DFT results

r2SCAN+rVV10 gives the etch step *Hf + *OH + HF(g) + H2O(g) → *Hf-F + H2O(g) + H2O(g) (HF turning OH into H2O, with H2O as the proton's relay) on hydroxylated monoclinic HfO2(-111) with 2.3×10¹⁴ terminal and 2.3×10¹⁴ bridging OH/cm² (1.31 nm^2 surface supercell) a d(Hf–F) of the new bond in the product of 1.93 Å.